Task: estimate the rVV10 result for MoPtTe4 (P-6m2).
Answer: lattice constant a 3.717 Å and lattice constant c 13.52 Å

Q: What does DFT-PBE give for a film, in (111) orientation, of Fe (thickness of about 8 Å, with substitution of the outermost Fe by Ni)?
A: The work function is 4.4 eV.

Q: What does PET-OMat-S+D3(BJ) (machine-learned potential) give for monoclinic BiSb3S3Te3 (Cm) (remark: without LO-TO splitting)?
A: The highest zone-center phonon frequency is 227 cm⁻¹.

Task: estimate the DFT-PBE result for monoclinic Ru2GeSi(100) surface (P21) (14.3 Å thick film).
Answer: work function 4.7 eV

Q: What does DFT-r2SCAN give for monoclinic CdZn3O4 (Pm)?
A: The volume is 13 Å³ per atom.

Task: estimate the DFT (LDA) result for orthorhombic Ge2NI (Pmn21).
Answer: hole mass (harmonic mean over directions) 0.421 m_e

Task: estimate the vdW-DF2 result for orthorhombic WMoO6 (Pmn21).
Answer: hole mass (harmonic mean over directions) 1.864 m_e

Task: estimate the HSE06@PBE result for ferroelectric orthorhombic HfO2(100) surface (5.3 Å thick film).
Answer: computed band gap 5.9 eV
Experiment gives HfO2 (phase not stated) a band gap of 5.6 eV (approximate, gate dielectric).